crystal; space group; case; method; remark; result
MgCN₂ (magnesium cyanamide); R3̄m; lithium atom occupying a magnesium lattice site; DD-RSH-CAM; further charges may be stable; "(0/-) acceptor level above the valence band 1.14 eV; (0/-) acceptor level below the conduction band 5.59 eV"
CaGa2O4; Pna21; Ga vacancy, site 4a at 0.15 0.24 0.35; r2SCAN with HSE06 band edges; further charges may be stable; "(3+/2+) triple donor level above the valence band 0.46 eV; (3+/2+) triple donor level below the conduction band 4.41 eV; (2+/+) double donor level above the valence band 1.08 eV; (2+/+) double donor level below the conduction band 3.79 eV; (+/-) transition level above the valence band 2.33 eV; (+/-) transition level below the conduction band 2.54 eV"
Ba2CaAl2As4; C2/m; As vacancy, site 4i at 0.47 0 0.25; HSE06; further charges may be stable; "(+/0) donor level above the valence band 0.82 eV; (+/0) donor level below the conduction band 0.01 eV"
bixbyite indium sesquioxide; Ia3̄; zinc atom occupying an indium lattice site complexed with a molybdenum atom occupying an indium lattice site; r2SCAN; -; (2+/+) double donor level above the valence band 1.47 eV
BaHf(PO₄)₂; P3̄m1; fluorine atom occupying an oxygen lattice site, Wyckoff position 2d (1/3, 2/3, 0.06); HSE06; The perfect crystal gains by a distortion that a defect or a carrier set off in another calculation, so it is probably unstable at 0 K, and these numbers are for the undistorted form; "(+/-) transition level above the valence band 4.59 eV; (+/-) transition level below the conduction band 1.67 eV"
RbBSe₃; P2₁/c; boron-site vacancy; r2SCAN+rVV10 with HSE06 band edges; further charges may be stable; "(0/-) acceptor level above the valence band 0.96 eV; (0/-) acceptor level below the conduction band 1.54 eV; (-/2-) double acceptor level above the valence band 1.84 eV; (-/2-) double acceptor level below the conduction band 0.66 eV; (2-/3-) triple acceptor level above the valence band 2.12 eV; (2-/3-) triple acceptor level below the conduction band 0.38 eV"
HfZrO₄ (HZO); Pc; magnesium atom occupying a hafnium lattice site, ordered mixed crystal; PBE0; -; (-/2-) double acceptor level above the valence band 1.46 eV
Al2S3; I41/amd; F on S's site, site 16h at 0 0.01 0.08; r2SCAN with HSE06 band edges; -; "(+/0) donor level above the valence band 2.54 eV; (+/0) donor level below the conduction band 0.05 eV"